We ran HSE06 on KSbO2 (C2/c, #15) and found that its calculated least direct gap is 2.93 eV.
When a neutral O vacancy in ilmenite-type ZnGeO3 (R-3) is calculated with r²SCAN, the change of the net moment by a vacancy is 0.00 μB.